Simulation summary

GaPb intermetallic (space group No. 166) by GGA-PBE -> energy of formation 0.1 eV/atom
BaSc2SnO6 (space group R32) by GGA-PBE -> energy of formation -2.6 eV/atom
Nb3WS4Se4, sheet by GGA-PBE (remark: doubtful: it includes the strain energy of another functional's geometry) -> energy of formation -0.9 eV/atom
In₂Ti₄NO (space group No. 164) by MACE-MPA-0 (machine-learned potential) -> energy of formation -1.2 eV/atom
Cd₄S₂TeSe (space group No. 1) by DFT-LDA (remark: doubtful: it includes the strain energy of another functional's geometry) -> energy of formation -0.5 eV/atom
NiCaSi₂O₆ clinopyroxene by PBE+U -> energy of formation -3.0 eV/atom
CdZnSe2 (space group P3m1) by rSCAN (remark: doubtful: it includes the strain energy of another functional's geometry) -> energy of formation -0.8 eV/atom
Ta2Nb3N5 (space group Amm2) by GGA-PBE -> energy of formation -1.2 eV/atom
MgIn₂SnO₆ (magnesium indium tin oxide) (space group No. 187) by GGA-PBE -> energy of formation -1.7 eV/atom
WCoSi (tungsten cobalt silicide) (space group No. 151) by DFT-LDA -> energy of formation -0.1 eV/atom
CdPtSe2 (space group P-3m1) by SevenNet-0 (machine-learned potential) -> energy of formation -0.2 eV/atom
rock-salt SiC by RPBE (remark: doubtful: it includes the strain energy of another functional's geometry) -> energy of formation 0.5 eV/atom; vs observed: SiC (phase not stated): formation enthalpy -65.3 kJ/mol (298 K)
PdSiC (space group No. 216) by GGA-PBEsol -> energy of formation 1.1 eV/atom
Al₄PN₃ (space group No. 8) by r²SCAN+D4 -> energy of formation -1.2 eV/atom
Al₂AsBi (space group No. 156) by LDA+SOC -> energy of formation -0.1 eV/atom
YScN₂ (yttrium scandium nitride) (space group No. 123) by r2SCAN meta-GGA -> energy of formation -2.0 eV/atom
TaSiC₂ (space group No. 186) by GGA-PBE -> energy of formation 0.1 eV/atom
ReWS₃Te (space group No. 156) by PBE+D3(BJ) -> energy of formation -0.4 eV/atom
Mg₂ZnO₃ (magnesium zinc oxide) (space group No. 194) by r2SCAN meta-GGA -> energy of formation -2.5 eV/atom
TaCoRe intermetallic (space group No. 156) by RPBE (remark: doubtful: it includes the strain energy of another functional's geometry) -> energy of formation 0.0 eV/atom
MgCAg₃ (space group No. 221) by MACE-MPA-0 (machine-learned potential) -> energy of formation 0.6 eV/atom
PbGe₂SiO₈ (space group No. 35) by GGA-PBEsol -> energy of formation -1.7 eV/atom
Pb3HfTi2O9 (space group P4/mmm) by WC (remark: doubtful: it includes the strain energy of another functional's geometry) -> energy of formation -2.4 eV/atom
Heusler ZnNi₂Ge by revPBE -> energy of formation -0.2 eV/atom